Calculated properties

Crystal  Symmetry  Functional  Remark  Result
LiFeCrOsO₆  R3  DFT-r2SCAN  -  atomic volume 10 Å³ per atom
lutetium oxysulphate  C2/c  r2SCAN+rVV10  -  net magnetic moment μ 0.0 μ_B/atom
SmIn₆Sb  Cmcm  DFT-r2SCAN  -  D_calc 7.31 g/cm^3; N(E_F) 0.44 per eV per atom
Cs2FeScO4  C2  r2SCAN+U  -  theoretical energy gap 3.8 eV
VRuGe  F-43m  DFT-PBEsol  the magnetic order is undecided  net magnetic moment μ 0.1 μ_B/atom
Cu₄SnP₁₀  R3m  DFT-r2SCAN  -  enthalpy of formation -0.2 eV per atom
Mg2MnCrO6  R3  r2SCAN+U  -  largest atom-resolved magnetic moment 2.68 μB; net magnetization 0.61 T; energy of the lowest non-ferromagnetic order relative to the ferromagnetic state 9 meV per magnetic atom
Gd2Cu4Ga5P9  R3m  DFT-r2SCAN  the magnetic order is undecided  largest atom-resolved magnetic moment 7.01 μB; net magnetization 0.00 T; magnitude of the spin polarisation of the Fermi-level density of states 3 %; energy of the lowest non-ferromagnetic order relative to the ferromagnetic state -3 meV per magnetic atom
Lu₂Fe₃Al  P6₃/mmc  DFT-r2SCAN  -  largest atom-resolved magnetic moment 2.49 μB; net magnetization 0.00 T; magnitude of the spin polarisation of the Fermi-level density of states 0.0 %; energy of the lowest non-ferromagnetic order relative to the ferromagnetic state -56 meV per magnetic atom
Ca₂Mg₄As₃P  P3m1  DFT-HSE06  -  theoretical energy gap 1.9 eV
Sc2OsGa  P4/mmm  DFT-r2SCAN  -  D_calc 8.27 g/cm^3; E_coh 5.40 eV per atom; N(E_F) 0.334 per eV per atom
Ti₅ZnGa₂  I4/mcm  DFT-r2SCAN  -  enthalpy of formation -0.4 eV per atom